Computed values

1. TiN(001)/amorphous HfO2/TiN(001) with an excess of 5.2 O atoms nm⁻², Ti atom (bonded to 6 N at 1.74 to 2.55 Å; bonded to the added N; 0.3 Å outside the electrode's outer plane) at N on O's site (2.1 Å into the amorphous HfO2 from the electrode's outer plane) in a stack: PBEsol ΔSCF on r2SCAN geometries (remark: atoms' shifts narrowly missed their lab check; one small model of the interface; the stack has a lower, rebuilt form) XPS binding energy of Ti 2p3/2 with respect to the Fermi level, calibrated to a single experimental line 455.46 eV, shift in the titanium 2p binding energy from its average in the interior of the electrode in the structure without the defect -0.05 eV, Ti 2p ΔBE (initial-state part, ref. mean BE inside the electrode without the defect) -0.78 eV, screening contribution to the Ti 2p binding-energy shift, referenced to the average inside the electrode of the defect-free stack 0.73 eV
2. pristine TiN (100) facet, surface Ti atom (bonded to 5 N, and to O of the adsorbate; 0.3 Å above the adsorbate-free surface's top heavy atom; one of 3 alike) beside the adsorbed product of the step RuO4 → RuO3* + O*, adsorbed at an areal density of 0.86/nm²: RPBE ΔSCF on r2SCAN+rVV10 geometries (remark: its lab check passed, but had no case like this; may be in another magnetic state; its calibration, in a metal, may not carry over; the product may have lower forms) Fermi-referenced Ti 2p3/2 XPS binding energy calibrated to a single measured peak 455.16 eV